[r²SCAN] inverse spinel Ga2MgO4 [Imma], interstitial F: change in total magnetization of the cell upon insertion of one F atom = 1 μ_B
[r²SCAN] zirconium niobium carbide (Zr3NbC4) [R-3m], interstitial F: change in total magnetization of the cell upon insertion of one F atom = 0.00 μ_B
[r²SCAN] hafnium molybdenum carbide (Hf3MoC4) [R-3m], interstitial F: change in total magnetization of the cell upon insertion of one F atom = 0.00 μ_B
[r²SCAN] zirconium molybdenum nitride (ZrMoN) [P4/nmm], interstitial F: change in total magnetization of the cell upon insertion of one F atom = 0.00 μ_B
[r²SCAN] AlRuO4 [P21/c], interstitial F: change in total magnetization of the cell upon insertion of one F atom = 1 μ_B
[r²SCAN] hafnium niobium carbide (HfNb5C6) [C2/m], interstitial F: change in total magnetization of the cell upon insertion of one F atom = 0.00 μ_B
[PBEsol] zirconium molybdenum carbide (Zr4MoC5) [R-3m], interstitial F: change in total magnetization of the cell upon insertion of one F atom = 0.00 μ_B